Simulation summary

formula; symmetry; system; functional; remark; result
ordered Sn0.2Si0.8C; R3m; -; GFN1-xTB (tight binding); -; "elastic constant C33 409.4 GPa; elastic constant C44 97.79 GPa"
ordered In0.25Ga0.75Se0.75S0.25; P3m1; at 4 GPa; LDA+SOC; doubtful; CBM effective mass 0.09 m_e
Na2CaOF2; P4/mmm; -; GW (G0W0@PBEsol); -; computed bandgap 4.66 eV
Ni4Cu3In7; P3m1; -; DFT (LDA); doubtful: it includes the strain energy of another functional's geometry; enthalpy of formation 0.32 eV/atom